Formula  Functional  Remark  Ti-F distance in the transition state (breaking bond) [Å]  F-H distance in the transition state (forming bond) [Å]  Magnitude of the transition state's imaginary frequency (rigid slab) [cm-1]  Net Bader charge on the adsorbate in the transition state [e]  Zero-point correction to the forward barrier [eV]
the reaction TiF2* + H* → TiF* + HF* on Si/Ti-terminated Ti5Si3(0001)  rev-vdW-DF2  -  3.45  1.11  442  0.00  -0.08
the reaction TiF2* + H* → TiF* + HF* on Si-terminated C49-TiSi2(021) (axes a < c < b)  rev-vdW-DF2  the saddle is only one stage's, and another may be higher; DFT didn't follow the whole path  2.25  1.13  508  0.49  -0.09